| Crystal | Space group | Case | Theory | Remark | Axial ⁹¹Zr hyperfine coupling b (A∥ = a + 2b) [MHz] |
|---|---|---|---|---|---|
| HfZrO4 | Pc | La on Hf's site next to interstitial H, polar orthorhombic phase, Hf and Zr in alternate (001) planes, charge -1, spin 1/2, about C1 symmetry, nucleus: Zr with 7 O at 2.03 to 2.30 Å, 3.53 Å from the atom with the most spin | DD-PBE0 on HSE06 geometries | hardly checked against measurements for such a metal; this charge is never the stable one; the orbital term is left out, and may be large; the isotropic part lacks core polarization | -0.70 |